Computed values

Crystal & Space group & System & Functional & Remark & Result & experiment \\
\hline
La$_2$Ir$_3$PdSi$_4$ & P-4m2, tetragonal & - & r2SCAN & - & V/N 18 Å^3/atom & - \\
Ru3IrNiAl5 & P4mm & - & HSE06 & - & V/N 13 Å^3/atom & - \\
Pt$_2$NiGe$_3$ & R3m, rhombohedral & - & PET-OMat-S (machine-learned potential) & without LO-TO splitting & maximum zone-center phonon frequency (no LO-TO splitting) 230 cm^-1 & - \\
Co5PtNi2 & I4/mmm & - & HSEsol & - & net magnetic moment μ 1.5 μ_B/atom & - \\
CsAuTe & Cmcm & - & r2SCAN & - & heat of formation -0.8 eV/atom & - \\
Au$_7$AgCoSn$_3$ & Imm2, orthorhombic & - & r2SCAN & - & heat of formation 0.1 eV/atom & - \\
Y$_2$Si$_2$O$_7$ & Fd-3m, cubic & - & HSE06+BSE & - & binding energy of the lowest Q = 0 exciton 0.810 eV; refractive index n at 589 nm with electron-hole interaction 1.991 & Y2Si2O7 (phase not stated): refractive index = 1.738 (at 589 nm, middle principal value) \\
Ba2LaRuO6 (barium lanthanum ruthenium oxide) & R-3 & uniaxially strained by -1.6% along [1-100] & PBEsol+DMFT & - & largest long-lived d-shell local moment in the paramagnetic state 2.384 μ_B; maximum short-time (τ = 0) d-shell moment 2.696 μ_B & - \\
Ca3Cu3As2Sb & P-62m & - & PBEsol & - & Hill shear modulus 46.22 GPa; VRH Young's modulus 114.3 GPa; stiffness matrix element C11 117.0 GPa; stiffness matrix element C12 35.10 GPa; stiffness matrix element C13 52.38 GPa; stiffness matrix element C33 147.1 GPa & - \\
TaZrSTe3 & P3m1 & - & rVV10 & - & density of states within about 0.2 eV of the Fermi energy 0.684 states/eV per atom; Hill shear modulus 20.46 GPa; VRH Young's modulus 51.19 GPa; stiffness matrix element C11 84.48 GPa; stiffness matrix element C12 21.24 GPa; stiffness matrix element C13 16.52 GPa & - \\
Nb$_3$Al$_2$ & P4/mbm, tetragonal & - & r2SCAN & - & unit cell dimension a 6.992 Å; unit-cell parameter c 3.491 Å; density 6.474 g cm⁻³; mean distance to the closest neighbouring atom 2.600 Å; shortest Al–neighbor distance in the first coordination shell 2.485 Å; longest Al–X distance (X = first-shell neighbor) 2.761 Å & - \\
Hf$_2$Zr$_2$TiO$_{10}$ & R3m, rhombohedral & - & r2SCAN & - & unit cell dimension a 3.558 Å; unit-cell parameter c 43.12 Å; density 7.874 g cm⁻³; mean distance to the closest neighbouring atom 2.140 Å & - \\